| compound | space group | method | remark | energy relative to the composition-weighted average of NaBiS₂ and NaBiSe₂ in their I41/amd forms [meV/atom] |
|---|---|---|---|---|
| Na2Bi2SeS3 | Imm2 | SevenNet-l3i5 (machine-learned potential) | doubtful: the cell and its end members may not have kept one structure | 8.047 |
| NaBiSeS | I41md | WC | doubtful: it includes the strain energy of another functional's geometry | 9.967 |